YZnAl in Imm2, no. 44, on the lattice of YZnGa by r²SCAN => density of states within about 0.2 eV of the Fermi energy 0.571 states/eV per atom
2H-niobium disulfide in P63/mmc, no. 194 by DFT-LDA => density of states within about 0.2 eV of the Fermi energy 0.908 states/eV per atom
Ti3CoS6 in R-3 by v2-sregTM => density of states within about 0.4 eV of the Fermi energy 0.523 states/eV per atom
NaBaLaBr6 in P3 by GGA-PBEsol => shear modulus (VRH average) 14.07 GPa, modulus of elasticity (Hill average) 36.66 GPa, elastic modulus C11 46.35 GPa, elastic modulus C12 20.73 GPa, elastic modulus C13 25.15 GPa
Ge10SiC in Cm, no. 8 by PET-OMAD-S (machine-learned potential) => V/N 20.4 Å3/atom
Mg2SnSiN4 in Aem2, no. 39 by DD-PBE0 => calculated Eg 2.99 eV
Tl2PdF3Br in Amm2 by r²SCAN => electron effective mass 0.94 m₀
GeSb4Se7 in P-3m1, no. 164, +1.5% uniaxial strain along [1-100], other dimensions held by rev-vdW-DF2 => calculated Eg 0.00 eV